First-principles data

formula	space group	functional	remark	alloy formation enthalpy from the I-42d parent compounds BaZrN2 and BaHfN2 [meV atom⁻¹]
Ba2HfZrN4	I-4	WC	doubtful: it includes the strain energy of another functional's geometry	0.836